Simulation summary

intergranular diffusion of hydrogen along the Σ5(210)[001] symmetrical tilt boundary of bcc molybdenum
functional: DFT (r2SCAN)
remark: this method missed its lab check
ΔE<sub>seg</sub> (reference: most stable solute site in bulk Mo, negative = segregation favored): -0.88 eV